Computed values

[r2SCAN+rVV10] orthorhombic S4TaW in Amm2: interband contribution to ε_2 at 3 eV = 8.4, interband contribution to ε_2 at 5 eV = 9.3